Calculated properties

crystal; system; theory; remark; (+1/0) charge transition level above the a-InGaZnO4 VBM [eV]; EC − Et (+1/0, a-InGaZnO4) [eV]; (+1/0) charge transition level above the a-SiO2 VBM [eV]; EC − Et (+1/0, a-SiO2) [eV]
Ga_Si defect near the interface between amorphous SiO2 and the amorphous InGaZnO4 beneath it; 4-coordinated site (all O) in amorphous SiO2, 1.0 Å away from interface 2; HSE06; "one site in one model; a metastable level; involves a charge at which the stack's own anions bond to each other; this method missed its lab check"; 1.58; 1.04; 2.67; 4.80